Simulation summary

Crystal; System; Functional; Remark; Energy of the initial state relative to the neutral site alone and NH3 in the gas [eV]; Energy of the transition state relative to the neutral site alone and NH3 in the gas [eV]; Energy of the final state relative to the neutral site alone and NH3 in the gas [eV]
regular Si-O bond in the near-interface region of SiO2 on the (001) surface of Si0.75Ge0.25 strained to Si; 0.8 Å into the amorphous SiO2 from interface 1, total charge 0, reaction: Si-O + NH3 → Si-NH2 + H-O; r2SCAN+rVV10; "one path at one site in one model; may include a change elsewhere in the stack; not checked against measurements"; 0.09; 2.41; 2.02